Simulation summary

We ran RPBE//rev-vdW-DF2 on surface-bound CH₃CH(CH₂)CH₃ on the mixed Al/Ir-terminated (110) plane of IrAl (1.02 nm² of surface per periodic cell) (remark: not checked against measurements; at best metastable in rev-vdW-DF2; a forced packing, past saturation) and found that its average formation energy per adsorbed species at 7.8 per square nanometre, relative to CH₄ and H₂ in the gas phase is 7.00 eV. When the Σ51 (117)[1-10] symmetric tilt grain boundary in fcc Ir is calculated with PBEsol + Landauer transport (remark: the same calculation in r2SCAN missed its lab check), the AR is 0.591 fΩ m², the mean electron reflectivity is 54.8 % and the ballistic Landauer conductance per unit area is 0.9265 ×10¹⁵ S/m². We ran r2SCAN-D4//ωB97X-D3(BJ) on gaseous Os(OH)2 (name: dihydroxoosmium) (remark: not checked against measurements; a ground state's spin is unsure; not a one-electron transition, so may not be a spectrum's first strong band) and found that its vertical ionization potential is 8.17 eV. We ran r2SCAN with HSE06 band edges on a Br atom occupying an O lattice site (Br_{O}) in indium gallium zinc oxide (ZnInGaO₄) (R3m) (3a site coordinated by 1 Ga and 3 Zn, average neighbour distance 1.98 Å, at the chemical potentials giving the lowest formation energy, μ_Br = -1.44 eV and μ_O = -3.03 eV referenced to the elements) (remark: not converged with the cell's size; not checked against measurements) and found that its formation energy at the VBM for charge state +1 is -1.21 eV and its defect formation energy with EF halfway between the VBM and CBM is 0.31 eV. When a C atom (in CH3; bonded to 3 H, and to 3 Ru of the surface) of the adsorbed product of the step GaMe3 → GaMe2* + Me* on pristine Ru(0001) (adsorbate coverage of 0.99 per nm²) is calculated with PBEsol ΔSCF on r2SCAN+rVV10 geometries (remark: not checked against measurements; the product may have lower forms), the shift in carbon 1s binding energy from that of carbon bonded to 3 H and Ga in trimethylgallium vapour, on adding the work function of the surface without the adsorbate is -0.26 eV. When TiNiGe (Pnma) (r2SCAN structure, axes b < a < c) is calculated with r²SCAN, the ⟨vF⟩ is 2.28 ×10⁵ m/s. When SiMe3(OEt) adsorbed on bare Co(0001) (undissociated, 0.68 molecules/nm²) is calculated with r2SCAN+rVV10, the deformation energy of the surface is 0.14 eV, the deformation energy of the adsorbate is 0.13 eV, the interaction energy (E_int) of the distorted fragments, adsorbate and surface is -1.19 eV and the nonlocal dispersion contribution to the adsorption energy is -0.61 eV. When a Mg atom occupying a Hf lattice site (Mg_{Hf}) in o-hafnium oxide (Pca2₁) is calculated with DD-RSH-CAM, the d_min(Mg–O), q = +2 is 1.94 Å, the off-center displacement of Mg (charge state +2) is 0.32 Å, the d_min(Mg–O), q = +1 is 1.96 Å, the off-center displacement of Mg (charge state +1) is 0.34 Å, the d_min(Mg–O), q = 0 is 1.96 Å and the off-center displacement of Mg (charge state 0) is 0.31 Å.